First-principles data

At the LDA level, V_{Na}^0 in C15 Au2Na (24-atom host supercell) shows a N(E) within ~0.4 eV of EF of 0.246 states/eV per atom.